DFT results

PBEsol predicts that an ordered substitutional alloy with Mo occupying 1/16 of the Cu sites in Cu [No. 225] (neutral Im-3m Cu₁₅Mo cell, [110] uniaxial tensile loading, all other stresses relaxed to zero) (remark: not checked against measurements; earlier instabilities weren't tested) has a theoretical tensile strength, taken at the first true-stress peak of 4.86 GPa, an engineering tensile strain at peak stress of 6.9 % and a relative change in ideal tensile strength (ITS) compared with the undoped material of -14.4 %.
PBEsol ΔSCF on r2SCAN+rVV10 geometries gives a C atom (bonded to H, C and 2 Co) of intact adsorbed dicobalt hexacarbonyl tert-butylacetylene on adsorbate-free Ge(100) with buckled Ge-Ge dimers in a p(2×2) arrangement (adsorbate coverage of 0.78 per nm²) (remark: not checked against measurements; partly dissociated, with a bond stretched by over 18%; less sure, as electrons probably drifted into a level that the hole pulls down) a core-level C 1s binding-energy shift (relative to C bonded to H, C and 2 Co in gaseous CCTBA) of -1.55 eV.